La3Pt6CuAu2 [C2/m] by PET-OMat-S (machine-learned potential) (remark: doubtful) → energy of mixing from LaPt2Au and LaPt2Cu in the P4/mmm structure 2.686 meV/atom